Computed values

Zn(0001) (P63/mmc) deposited on W(110) (Im-3m), lattice match 4 was studied in r²SCAN+rVV10, where its work of separation equals 3.28 J/m², its shortest distance across equals 2.65 Å and its contact potential equals -0.916 eV. Within r²SCAN+rVV10, Fm-3m Pd(100) on P4/nmm BaHfN2(001) (remark: this method failed a lab check: work of separation) is found to have a work of separation of 1.70 J/m². Within revTPSS, Mg3Co2Ga7 [C2/c] is found to have an energy of formation of -0.27 eV per atom. R-3 La4Ti3O12(10-14) on I4/mmm BaO2(001) was studied in r²SCAN+rVV10, where its work of separation equals 0.756 J/m², its shortest distance across equals 2.13 Å and its interface dipole equals 0.952 eV. a bilayer with ZrNBr on top of HfS2 was studied in r²SCAN+rVV10, where its binding energy equals 13.6 meV/Å², its spacing equals 3.40 Å and its interface dipole equals -0.0591 eV. Within HSE06 with spin–orbit coupling, the junction between Al0.3125Ga0.6875As0.6875Sb0.3125 and InxGa1−xAs (x = 0.3125) on InP(001) is found to have an electron barrier from the first layer into the second of -0.588 eV, a hole barrier from the first layer into the second of 0.115 eV, a calculated first layer's gap of 1.06 eV and a calculated second layer's gap of 0.589 eV. P-4m2 HgCdTe2(001) [zincblende (100)] on Fm-3m CaS(100) was studied in r²SCAN+rVV10 with HSE06 band edges, where its valence offset (film less substrate) equals 0.854 eV and its conduction offset (film less substrate) equals -2.11 eV. Within r²SCAN+rVV10, Zr(10-10) (P63/mmc) deposited on Ba2OTe(001) (P4/nmm) (remark: this method failed a lab check: work of separation) is found to have a work of separation of 1.18 J/m². ZrS3 on MoS2 was studied in r²SCAN+rVV10 with HSE06 band edges (remark: this method failed a lab check: barrier for holes), where its hole barrier from the lower sheet into the upper equals 0.375 eV. Within r²SCAN+rVV10, NiSb2(010) (Pnnm) deposited on HfRu(110) (Pm-3m), lattice match 2 is found to have a work of separation of 2.49 J/m², a shortest distance across of 2.65 Å and a contact potential of 0.314 eV. Bi2TeS2 [R3m, #160] was studied in r²SCAN+D4, where its strain at the best simple match to hexagonal BN(0001) that keeps its symmetry equals 4.57 %. Within r²SCAN+rVV10, ZrRh3(111) (Pm-3m) deposited on Rb2O(111) (Fm-3m) is found to have a shortest distance across of 3.26 Å and an interface dipole of 2.92 eV. InGaN2(100) (Pmc21) [wurtzite (11-20)] on KTaO3(100) (Pm-3m) was studied in r²SCAN+rVV10 with HSE06 band edges, where its valence offset (film less substrate) equals 2.02 eV and its conduction offset (film less substrate) equals 0.186 eV. Ru(0001)/MoO3(100) was studied in r²SCAN+rVV10, where its spacing equals 1.94 Å. Within r²SCAN+rVV10, NbN(100) (Fm-3m) deposited on Mo3Al2C(100) (P4132) is found to have a work of separation of 3.56 J/m², a shortest distance across of 2.13 Å and a contact potential of -0.934 eV. Within r²SCAN+rVV10, GdSb(100) (Fm-3m) deposited on GaAs(110) (F-43m) is found to have a shortest distance across of 2.69 Å and an interface dipole of -0.585 eV.